Calculated properties

Compound  Space group  System  Theory  Strain energy E_s [meV per atom]  Half-trace of the in-plane stress tensor (compression negative) [GPa]
AgLi4F5  R-3m  +2% isotropic strain within the (0001) plane  LDA  3.540  3.136